non-crystalline InGaZnO4, O atom (bonded to 2 In, 1 Ga and 1 Zn; 2.87 Å from the defect) at interstitial H (charge +1; as a hydroxyl; nearest metals Zn at 2.2 Å, In at 2.6 Å, Ga at 2.7 Å, In at 2.8 Å and Ga at 2.9 Å) | LAK on r2SCAN geometries (remark: such values missed their lab check; a learned potential made the glass) | electric quadrupole coupling constant C_Q of the O-17 nucleus: -1.70 MHz
ferroelectric orthorhombic hafnium dioxide, point defect Ti_Hf, in the growth that favours it most, with chemical potentials relative to the elements of -2.02 eV for Ti and -3.37 eV for Hf | r2SCAN with HSE06 band edges (remark: not checked against measurements) | defect formation energy of the +2 charge state for EF at the valence band edge: -0.94 eV | defect formation energy of the 0 charge state for EF at the valence band edge: 0.56 eV | defect formation energy of the -1 charge state for EF at the valence band edge: 4.51 eV | defect formation energy of the -2 charge state for EF at the valence band edge: 9.48 eV | defect formation energy E^f for a mid-gap Fermi level: 0.56 eV